Calculated properties

* V_In near the In0.5Ga0.5As/InP(001) interface, with the In0.5Ga0.5As pseudomorphic, 0.8 Å into the InP from interface 1, at a site bonded to 2 As + 2 P: TASK (remark: one site in one model; the same calculation in HSE06 missed its lab check) thermodynamic charge transition level ε(-2/-3) referenced to the In0.5Ga0.5As valence band maximum 0.56 eV
* near-interfacial indium vacancy in the Al2O3/In0.5Ga0.5As(110) system, 7.0 Å into the In0.5Ga0.5As from interface 2, the lower (110) face of In0.5Ga0.5As against Al2O3, at a site bonded to 4 As: HISS (remark: one site in one model; a metastable level in HSE06; the defect moves or rebonds away from this site; the same calculation in HSE06 missed its lab check) thermodynamic charge transition level ε(+3/+2) referenced to the In0.5Ga0.5As valence band maximum 0.48 eV, thermodynamic charge transition level ε(+2/+1) referenced to the In0.5Ga0.5As valence band maximum 0.01 eV, thermodynamic charge transition level ε(+1/0) referenced to the In0.5Ga0.5As valence band maximum 0.66 eV
* V_As near the In0.5Al0.5As/In0.5Ga0.5As(001) interface, with the In0.5Al0.5As pseudomorphic, 2.2 Å into the In0.5Al0.5As from interface 1, at a site bonded to 2 Al + 2 In: HSE06 (remark: one site in one model; one charge is only metastable; the defect moves or rebonds away from this site; includes a wider rearrangement of the stack; not converged with the cell's size; this method missed its lab check) thermodynamic charge transition level ε(-2/-3) referenced to the In0.5Ga0.5As valence band maximum 1.09 eV, E_CBM(In0.5Ga0.5As) − ε(-2/-3) -0.58 eV, thermodynamic charge transition level ε(-2/-3) referenced to the In0.5Al0.5As valence band maximum 1.31 eV, E_CBM(In0.5Al0.5As) − ε(-2/-3) 0.02 eV